Task: estimate the detailed balance with unit sticking on RPBE//rev-vdW-DF2 result for Al(CH3CH(CH2)CH3)Br2 adsorbed on Al/Sc-terminated Al3Sc(111) (remark: the same calculation in rev-vdW-DF2 missed its lab check on binding energies).
Answer: desorption rate constant at 200 °C, log10(k/s⁻¹) 10.3, desorption rate constant at 300 °C, log10(k/s⁻¹) 11.6 and desorption rate constant at 400 °C, log10(k/s⁻¹) 12.4

Task: estimate the r2SCAN result for Ta at the Σ5 (210)[001] symmetric tilt grain boundary in fcc Rh (substituting for Rh 3.6 Å from the boundary plane, one solute atom per 0.81 nm²) (remark: this method missed its lab check).
Answer: solute segregation energy, referenced to a substitutional site in bulk Rh (negative values favour segregation) 0.08 eV